Simulation summary

| crystal | space group | case | functional | remark | log₁₀ of the thermal-equilibrium defect concentration per lattice site at 400 °C at exact stoichiometry | log10 ceq (per lattice site) at 400 °C, Mo-rich by 0.2 at.% | log10 ceq (per lattice site) at 400 °C, Si-rich by 0.2 at.% |
|---|---|---|---|---|---|---|---|
| MoSi2 (molybdenum silicide) | #139 | Mo substituting for Si and paired with an Si self-interstitial, minimum-energy arrangement from the configurations searched | PBEsol + dilute-defect thermodynamics with r2SCAN vibrations | not checked against measurements; may not be converged with the cell's size | -59.6 | -39.3 | -74.1 |